DFT results

Formula & Functional & Remark & Result \\
\hline
TaO2(110) deposited on ZrGe(001) & r²SCAN+rVV10 & - & work of separation 1.97 J/m²; shortest distance across 2.21 Å; contact potential -0.52 eV \\
F-43m BAs(110) on Cmce KO(110) & r²SCAN+rVV10 & - & work of separation 0.46 J/m²; shortest distance across 3.03 Å; interface dipole 2.03 eV \\
Cu2CdSiTe4(110) deposited on HoN(100) & r²SCAN+rVV10 & - & work of separation 0.70 J/m²; shortest distance across 1.86 Å; interface dipole 1.56 eV \\
Ir(111)/Ca-terminated CaZrO3(010) & r²SCAN+rVV10 & this method failed a lab check: a work of adhesion's change between two substrates & work of separation 1.34 J/m²; work of adhesion (at most twice the metal's surface energy) 1.34 J/m²; contact angle 123 degrees \\
GdSb(100) deposited on AlSb(100) & r²SCAN+rVV10 & this method failed a lab check: work of separation & work of separation 1.18 J/m² \\
Cd(0001) on YF3(111) (β-YF3 structure) & r²SCAN+rVV10 & this method failed a lab check: a work of adhesion's change between two substrates & work of separation 0.37 J/m²; work of adhesion (at most twice the metal's surface energy) 0.37 J/m²; contact angle 101 degrees \\
PdCu3(111) deposited on Ru(0001) & r²SCAN+rVV10 & - & work of separation 4.40 J/m²; shortest distance across 2.64 Å; contact potential -0.30 eV \\
P4/mmm TiAlN2(001) [rock salt (100)] on P63/mmc Ti3Al(0001) & r²SCAN+rVV10 & - & work of separation 3.26 J/m²; shortest distance across 2.17 Å; contact potential -2.70 eV \\
tetragonal MoO2(100) deposited on Ti5Si3(0001) & r²SCAN+rVV10 & - & work of separation 3.51 J/m²; shortest distance across 1.90 Å; contact potential 2.53 eV \\
TiC(100) deposited on Pt3Ge(211) & r²SCAN+rVV10 & - & work of separation 2.93 J/m²; shortest distance across 2.00 Å; contact potential -0.62 eV \\
Ag2BaSnSe4(010) deposited on CaIn2P2(0001) & r²SCAN+rVV10 & - & work of separation 1.12 J/m²; shortest distance across 2.51 Å; interface dipole 0.86 eV \\
Ru4Si3(001) deposited on Ca(100) & r²SCAN+rVV10 & - & work of separation 2.74 J/m²; shortest distance across 2.80 Å; contact potential 1.82 eV \\